- TiV₂MoN₄ (No. 156), Ti_{V}⁰ (site 2 of 2), 32-atom cell: r2SCAN D(E) averaged from about 0.4 eV below to about 0.4 eV above E_F 0.430 states/eV per atom
- Co₅Pd₃ (No. 156): HISS computed energy band gap 0.00 eV
- V5Ru2 (C2/m): HSE06 computed energy band gap 0.00 eV
- SrMg₂AuGa (No. 107), (100) facet, 8.9 Å film: LDA E_vac − E_F 3.58 eV
- IrCoCuAl (No. 216), (110) facet, 6.2 Å film: HSE03 D(E) averaged from about 0.2 eV below to about 0.2 eV above E_F 0.318 states/eV per atom, spin polarisation in the vicinity of the Fermi level -8.95 %, largest on-site spin moment 1.933 μ_B
- TaAu₅ (No. 38), v_{Au}⁰ (site 2 of 5), 36-atom cell: r2SCAN+rVV10 D(E) averaged from about 0.4 eV below to about 0.4 eV above E_F 0.486 states/eV per atom
- TaMnCoAl (F-43m): r2SCAN+rVV10 volume per atom 12.7 Å³/atom
- Sc4AsSe3 (I4/mmm), Si substituting for As, 1 in 4: PET-MAD-S 1.6 (machine-learned potential) substitution energy E_sub 1.30 eV
- Fr3Cu2AgSb2 (C2/m): N12 formation energy from the elements -0.12 eV atom⁻¹
- In₃GaAs₄ (No. 38): HSE06 ρ 5.190 g/cm3, nearest-neighbor distance averaged over all atoms 2.560 angstrom, a 4.245 angstrom, unit-cell edge length b 10.48 angstrom, length of lattice vector c 10.27 angstrom, average distance between In and its 4 nearest neighbours 2.637 angstrom
- BaIn₄Ge₂ (No. 136), Sn_{Ge}, 1 in 8: r2SCAN D(E) averaged from about 0.4 eV below to about 0.4 eV above E_F 0.446 states/eV per atom
- HfTi₃Ga₂ (No. 26), (110) facet, 9.5 Å film: HSE03 computed energy band gap 0.00 eV
- NbPd2 (Immm), (010) surface, 9.8 Å film: BLYP (remark: doubtful: it includes the strain energy of another functional's geometry) surface energy σ 1.76 J m-2
- Pt₃Ni₄ (No. 160), (112̄0) facet, 4.0 Å film: r2SCAN D(E) averaged from about 0.2 eV below to about 0.2 eV above E_F 0.782 states/eV per atom, spin polarisation in the vicinity of the Fermi level -58.39 %, largest on-site spin moment 1.218 μ_B
- TaRh₂ (No. 141), (101) facet, 7.6 Å film: HISS computed energy band gap 0.00 eV
- silica (No. 1), v_{O}⁰ (site 7 of 8), 24-atom cell, Si-rich: r2SCAN defect formation energy 1.55 eV